Calculated properties

Neutral palladium on the tellurium site (PdTe) in Pd3Te2 (R32) (Pd-rich limit, 35-atom supercell) was studied in AM05 (remark: doubtful: it includes the strain energy of another functional's geometry), where its formation energy equals 2.22 eV.
Within r2SCAN+rVV10, neutral nickel on the vanadium site (Ni_{V}) in VNi (P4/nmm) (Ni-rich limit, 32-atom supercell) is found to have a formation energy of 0.49 eV.